Calculations on a Zn atom occupying a Si lattice site (5-fold site) in CaZrFe₄Si₄ (space group P4/mmm, tetragonal) (1 out of 16) with DFT-PBEsol yield a cell parameter a of 3.818 Å, a c-axis length of 9.714 Å, a mean distance between the dopant and its 5 nearest neighbours of 2.336 Å and a relative variation of the volume per atom of 0.434 %.

Calculations on a C atom occupying a N lattice site (site 6 of 7) in In₄Ga₃N₇ (space group Cm, monoclinic) (1 out of 21) with DFT (r2SCAN) yield a ΔE_sub of 3.13 eV.

Calculations on a P atom occupying a N lattice site (next to 3 Ga and 3 In) in Sc₃In₂GaN₆ (space group P3̄m1, trigonal) (1 out of 18) with DFT (r2SCAN) yield a cell parameter a of 3.262 Å, a c-axis length of 15.81 Å, a mean distance between the dopant and its 6 nearest neighbours of 2.567 Å and a relative variation of the volume per atom of 5.418 %.

Calculations on CoNi2 (space group I41/amd) with DFT (r2SCAN) yield a V/N of 10.6 A^3/atom.